DFT results

crystal & space group & functional & DOS at the Fermi level [per eV per atom] \\
\hline
Rh4PdIn5 & P4/mmm & r²SCAN & 0.38 \\
Ta$_{2}$Nb$_{5}$Co$_{6}$ & R$\bar{3}$m & r²SCAN & 0.90 \\
CaRu$_{2}$CP & Cmcm & r²SCAN & 0.41 \\
Y$_{6}$FeTe$_{2}$ & P$\bar{6}$2m & r2SCAN+rVV10 & 0.85 \\
BiSb$_{3}$ & Pmm2 & r2SCAN+rVV10 & 0.069 \\
CeCoPH & P4/nmm & r²SCAN & 0.84 \\
CaMnCuGe$_{2}$ & I$\bar{4}$m2 & r²SCAN & 0.21 \\
Ca4SbTe3 & Pm-3m & r2SCAN+rVV10 & 0.54 \\